| compound | symmetry | functional | computed bandgap energy [eV] |
|---|---|---|---|
| Zn3HgSe2Te2 | R3m | DFT-HSE06 | 0.47 |
| AgScBaS2Se | Cmcm | GW (G0W0 from HSE06) | 2.42 |
| Hf2GaP | P63/mmc | LAK | 0.00 |
| InAgCd2S4 | Cm | DFT (LDA) | 0.00 |